Computed values

With r2SCAN, we obtain for the (101) surface of Ag2CdSiTe4 in I-4 a surface energy of 0.26 J/m2. Calculations on the Cu3KO2 (01-11) surface in P-3m1 with r²SCAN+rVV10 yield a surface energy of 0.39 J/m2. With r2SCAN, we obtain for Al3CuGeNi in R3m a formation energy of -0.30 eV/atom. With r2SCAN, we obtain for O8Sn3Zr in Pmmm (temperature: 300, grain: 1000) a lattice thermal conductivity along c at 300 K by the Boltzmann equation in r2SCAN of 42.34 W/(m K). Calculations on MoNa3Nb3Te8 in P63/mmc with r²SCAN+rVV10 yield a calculated band gap of 0.78 eV. Calculations on C2Ca2O3Zr3 in R-3m with r2SCAN yield a shear modulus of 111 GPa and a Young's modulus of 273 GPa. With fully quasi-harmonic phonons in HSE06 (with r²SCAN's k-mesh correction), we obtain for N2NbY in P63/mmc a mean linear thermal expansion at 300 K in the full quasi-harmonic approximation by HSE06 of 5.4 10⁻⁶/K. Calculations on RuSe2 in Pa-3 (temperature: 300) with r2SCAN yield a lattice thermal conductivity along c at 300 K by the Boltzmann equation in r2SCAN of 22.27 W/(m K) and a rise in the lattice thermal conductivity in r2SCAN at 300 K with one isotope of each element of 20.8 %. Calculations on 1T-SnSe2 in P-3m1 with r²SCAN+rVV10 yield a density of 5.82 g/cm³, an energy above competing phases of -67 meV/atom and a cohesive energy of 3.40 eV/atom. Experiment gives SnSe2 (P-3m1) a density of 6.01 g/cm³ (trigonal) and a cohesive energy of 3.03 eV per atom (heats of formation). With r2SCAN, we obtain for Hf2AlC MAX phase in P63/mmc a resistivity at 300 K of a square wire 8 nm wide in r2SCAN of 21.9 μΩ cm. Calculations on the MgO3Zn2 (11-20) surface in P3m1 with r2SCAN yield an ionization potential of 5.80 eV. With an index that was given by hand, we obtain for O6Ti2V in P42/mnm (gap: HSE06, wavelength: 193, period: 100, width: 30, height: 150) (remark: with an index that was given by hand) a wire-grid extinction ratio at 193 nm of 53.1 dB, a wire-grid transmittance at 193 nm of 28 %, a film's refractive index n at 193 nm of 2.19 and a film's extinction coefficient k at 193 nm of 1.18.